Simulation summary

rSCAN gives the W-Mo-Ga compound WMoGa in No. 107 an enthalpy of formation of 0.01 eV/atom.
GGA-PBEsol predicts that Rb2CaMgAs2 in P-4m2 has an enthalpy of formation of -0.75 eV/atom.
RPA@r²SCAN gives the magnesium lithium nitride MgLiN in No. 131 an enthalpy of formation of -0.61 eV/atom.
rev-vdW-DF2 predicts that Al4NP3 in No. 160 (remark: doubtful: it includes the strain energy of another functional's geometry) has an enthalpy of formation of -0.65 eV/atom.